NaLi3Cr2O8 [C2/m] | PBE+U (remark: doubtful: it includes the strain energy of another functional's geometry) | excess enthalpy over a mechanical mixture of Cmcm Na2CrO4 and Cmcm Li2CrO4: 0.237 meV atom⁻¹